{"formula": "non-crystalline InGaZnO₄", "case": "O atom (bonded to 3 In and 1 Zn; 2.98 Å from the defect) at an O vacancy holding two H (charge +2; as one H on metal and a hydroxyl; the missing O was bonded to 1 In, 1 Ga and 1 Zn; nearest metals Ga at 1.8 Å, In at 2.4 Å, Zn at 2.5 Å, Zn at 3.0 Å and Ga at 3.6 Å)", "xc": "LAK on r2SCAN geometries", "remark": "such values missed their lab check; a learned potential made the glass", "electric quadrupole coupling constant C_Q of the O-17 nucleus [MHz]": -3.29}